SOGGA predicts that tetragonal CuIr3 [P4/mmm] has a density of states within about 0.4 eV of the Fermi level of 0.793 states/eV per atom, a shear modulus (Hill average) of 175.1 GPa, a Young's modulus (Hill average) of 444.5 GPa, an elastic constant C11 of 627.6 GPa, an elastic constant C12 of 155.3 GPa and an elastic constant C13 of 240.3 GPa.

HSE predicts that the La_{Cu}× defect (4-fold site) in tetragonal Al4Cu3PdLa2 [P-4m2] (cell size N_atoms = 40) has a density of states within about 0.4 eV of the Fermi level of 0.498 states/eV per atom.

rSCAN predicts that a neutral V-on-Ru antisite in V2Ru3Ir3 [P-6m2] (24-atom cell) has a density of states within about 0.4 eV of the Fermi level of 0.814 states/eV per atom.

vdW-DF-C09 predicts that orthorhombic AuYLaSi3 [Fmmm] has a density of states within about 0.4 eV of the Fermi level of 0.349 states/eV per atom.